Simulation summary

rSCAN predicts that the Hf-Ag compound HfAg2 in P6/mmm, hexagonal (at the lattice parameters of HfCu2) has a density of states within about 0.2 eV of the Fermi level of 0.468 states/eV per atom and a mean Fermi velocity of 5.388 10⁵ m/s.

DFT-r2SCAN gives the Ba-Mg-Zn compound BaMg2Zn in R3m, rhombohedral a density of states within about 0.2 eV of the Fermi level of 0.760 states/eV per atom, a mean Fermi velocity of 4.000 10⁵ m/s, a Drude plasma energy (mean over directions) of 3.768 eV, a Drude plasma energy (in the basal plane) of 4.247 eV, a Drude plasma energy (along c) of 2.555 eV and a resistivity times mean free path, ρλ (mean over directions) of 18.88 10⁻¹⁶ Ω m².

DFT-PBEsol predicts that B11 TiAg in P4/nmm, tetragonal (remark: doubtful: the average over energy may be far from the value at the Fermi level itself, and can even change the other way) has a density of states within about 0.2 eV of the Fermi level of 0.476 states/eV per atom.

HISS gives Mn4BC in I422, tetragonal a density of states within about 0.2 eV of the Fermi level of 0.542 states/eV per atom.

DFT-HSE06 gives Y2SiS in P4/mmm, tetragonal (at the lattice parameters of Y2SiSe) a density of states within about 0.2 eV of the Fermi level of 0.134 states/eV per atom.

DFT-HSE06 predicts that InGa3NAs3 in Amm2 has a density of states within about 0.2 eV of the Fermi level of 0.131 states/eV per atom.

DFT-PBEsol gives the chromium germanide CrGe in P2_13, cubic ((001) in-plane biaxial strain of +1%) a density of states within about 0.2 eV of the Fermi level of 0.961 states/eV per atom, a spin polarisation near the Fermi level of 32.36 %, a largest spin moment on one atom of 0.797 μB, an energy relative to the unstrained cell of 2.692 meV/atom and a mean in-plane stress, positive in tension of 3.237 GPa.

DFT-HSE06 gives the lanthanum rhodium carbide La2RhC in Immm, orthorhombic a density of states within about 0.2 eV of the Fermi level of 0.639 states/eV per atom and a mean Fermi velocity of 3.675 10⁵ m/s.

r2SCAN+rVV10 gives the Sc-Pd-Au compound Sc3Pd2Au in P4/mmm, tetragonal (at the lattice parameters of Sc3Pd2Cu) a density of states within about 0.2 eV of the Fermi level of 0.642 states/eV per atom.

DFT-HSE06 gives Ca2CdIn in P4/mmm a density of states within about 0.2 eV of the Fermi level of 0.435 states/eV per atom and a mean Fermi velocity of 6.364 10⁵ m/s.

optB88-vdW gives HfNb2C2 in R-3m a density of states within about 0.2 eV of the Fermi level of 0.292 states/eV per atom.

r2SCAN+SOC predicts that the W-Pt compound WPt5 in P-62m, hexagonal (+3% axial strain along [1-100] at fixed cross-section) has a density of states within about 0.2 eV of the Fermi level of 1.008 states/eV per atom, an energy relative to the unstrained cell of 16.19 meV/atom and a uniaxial stress, positive in tension of 10.64 GPa.

optB88-vdW gives the copper tin sulfide CuSnS3 in R-3, rhombohedral (under uniaxial strain of -0.75% in the [0001] direction) a density of states within about 0.2 eV of the Fermi level of 0.709 states/eV per atom.

HISS gives TiAuZn in P4mm a density of states within about 0.2 eV of the Fermi level of 0.356 states/eV per atom, a spin polarisation near the Fermi level of 13.86 % and a largest spin moment on one atom of 1.003 μB.

HISS predicts that the Ru-Zn compound Ru3Zn in P-6m2, hexagonal (biaxially strained by +2% in the (10-10) plane, cell otherwise fixed) has a density of states within about 0.2 eV of the Fermi level of 0.395 states/eV per atom, a mean Fermi velocity of 7.097 10⁵ m/s, an energy relative to the unstrained cell of 20.92 meV/atom and a mean in-plane stress, positive in tension of 11.91 GPa.

N12 predicts that the Sc-Pt-Zn compound ScPt2Zn3 in P6/mmm, hexagonal ((0001) in-plane biaxial strain of +0.5%) has a density of states within about 0.2 eV of the Fermi level of 0.579 states/eV per atom, an energy relative to the unstrained cell of 0.456 meV/atom and a mean in-plane stress, positive in tension of 1.101 GPa.

TM predicts that the Hf-Rh-Zn compound Hf4RhZn in P4/mmm, tetragonal ((001) in-plane biaxial strain of +2%) has a density of states within about 0.2 eV of the Fermi level of 0.621 states/eV per atom, an energy relative to the unstrained cell of 8.728 meV/atom and a mean in-plane stress, positive in tension of 3.929 GPa.

BEEF-vdW gives the Ag-Al compound AgAl7 in Cmmm, orthorhombic (remark: doubtful) a density of states within about 0.2 eV of the Fermi level of 0.336 states/eV per atom.

DFT-PBEsol predicts that Sr2Ge3Al in P-6m2, hexagonal (remark: doubtful) has a density of states within about 0.2 eV of the Fermi level of 0.428 states/eV per atom.

DFT-HSE06 predicts that WC-type ZrTe has a density of states within about 0.2 eV of the Fermi level of 0.097 states/eV per atom.

DFT-PBEsol gives the Ta-Sn compound Ta3Sn in Pm-3n, cubic ((001) in-plane biaxial strain of -3.6%) a density of states within about 0.2 eV of the Fermi level of 0.960 states/eV per atom, an energy relative to the unstrained cell of 54.44 meV/atom and a mean in-plane stress, positive in tension of -15.09 GPa.

SG4 predicts that the zirconium boride Zr3B4 in Immm, orthorhombic has a density of states within about 0.2 eV of the Fermi level of 0.469 states/eV per atom.

sX-LDA gives Hf2TaAlC4 in Pmmm a density of states within about 0.2 eV of the Fermi level of 0.104 states/eV per atom.

DFT-PBEsol predicts that the Cu-Al compound Cu2Al3 in P-3m1, trigonal (strained +1.2% in shear between [11-20] and [0001]) has a density of states within about 0.2 eV of the Fermi level of 0.250 states/eV per atom, an energy relative to the unstrained cell of 0.390 meV/atom and a shear stress of 0.680 GPa.

TPSS predicts that Sn3PbSi2 in Imm2 has a density of states within about 0.2 eV of the Fermi level of 0.074 states/eV per atom.

WC gives the W-Ta-Ru-Ni compound WTaRuNi in Pmmm, orthorhombic (at the lattice parameters of WMoRuNi) a density of states within about 0.2 eV of the Fermi level of 0.689 states/eV per atom, a mean Fermi velocity of 5.164 10⁵ m/s and a largest spin moment on one atom of 0.000 μB.

DFT-HSE06 gives Ba2RuZnO6 in Fm-3m (remark: not the ground state; doubtful: the run may have ended in a false, metastable or unconverged electronic or spin state) a density of states within about 0.2 eV of the Fermi level of 0.443 states/eV per atom.

SG4 gives the Al-Ti-Ta compound AlTiTa in P4/nmm, tetragonal (at the lattice parameters of MgTiTa) a density of states within about 0.2 eV of the Fermi level of 1.127 states/eV per atom.

SCAN gives AlB2-type ZrB2 in P6/mmm, hexagonal (biaxially strained by +1% in the (10-10) plane, cell otherwise fixed) a density of states within about 0.2 eV of the Fermi level of 0.100 states/eV per atom, an energy relative to the unstrained cell of 3.964 meV/atom and a mean in-plane stress, positive in tension of 6.056 GPa.

MGGAC gives the Zr-Ag-Pd-Au compound ZrAgPdAu in Pmmm, orthorhombic (at the lattice parameters of ZrRhPdAu) a density of states within about 0.2 eV of the Fermi level of 1.319 states/eV per atom and a mean Fermi velocity of 2.337 10⁵ m/s.

DFT (LDA) gives AgSn in Amm2 a density of states within about 0.2 eV of the Fermi level of 0.332 states/eV per atom.

DFT-HSE06 gives Pt4SiP in R-3m, rhombohedral a density of states within about 0.2 eV of the Fermi level of 0.666 states/eV per atom.